Calculated properties

Formula; Space group; System; Theory; Calculated band gap [eV]; lab value
NiTa₇; P4/mmm, #123; -; DFT-HSE06; 0.00; -
B₄PAsSb₂; R3m, #160; uniaxial strain ε = +1% along [112̄0]; optB88-vdW; 0.59; -
BaSr₃Cl₄I₄; I4mm, #107; -; DFT-HSE06; 3.90; -
HfSnO4; I41/a; -; LC-ωPBE; 10.75; -
Rb₂YSbTe₄; P2/m, #10; fixed K₂YSbTe₄ cell; DFT-HSE06; 1.73; -
V₃Cr; Fm3̄m, #225; -; DFT-r2SCAN; 0.00; -
RbHCl₂; I4/mcm, #140; -; r²SCAN-L; 5.93; -
Ba₃SrNb₂O₉; P3̄m1, #164; uniaxial strain ε = +2% along [112̄0]; DFT-HSE06; 4.36; -
SrCa₂Se₃; P3̄m1, #164; -; DSH; 3.53; -
Mo₂CuAl₉; P312, #149; -; DFT-HSE06; 0.00; -
Zn₆S₅Te; P3m1, #156; -; DFT-HSE06; 1.19; -
Sr2IrZnC; P4/mmm; -; DFT-HSE06; 0.00; -
LiH; R3m, #160; -; DFT-r2SCAN; 3.80; -
3R-NbS₂; -; -; OFR2; 0.00; NbS2 (2H, P63/mmc): band gap = 0 eV (a metal, no gap)
YNi₃Au₂; P6/mmm, #191; fixed YNi₃Cu₂ cell; DFT-HSE06; 0.00; -
Li₆ZrSn; Amm2, #38; fixed Mg₆ZrSn cell; DFT-PBEsol; 0.00; -
CsC₂O₂; C2/m, #12; under uniaxial strain of +2.4% in the [010] direction, other dimensions fixed; DFT-HSE06; 4.25; -
Rb₂TiCl₄Br₂; I4/mmm, #139; (001) in-plane biaxial strain of +1.6%; SCAN0; 4.03; -
CdAlGaSe₂Te₂; C2, #5; -; OFR2; 1.71; -
Hg₂Cu₃S₅; R3m, #160; -; DFT-r2SCAN; 0.00; -
BiSeBr; P6₃mc, #186; (0001) in-plane biaxial strain of +1.5%; HSE06+D3; 1.91; unstrained BiSeBr (Pnma): optical gap = 1.54 eV (light polarised E perpendicular to c)
RaS2; C2/c; +1.6% biaxial strain in the (001) plane; HISS; 3.47; -
BaCaTe₂; P4/mmm, #123; fixed SrCaTe₂ cell; DFT-HSE06; 2.06; -
Ti₅W₃; P4/mmm, #123; -; vdW-DF-cx; 0.00; -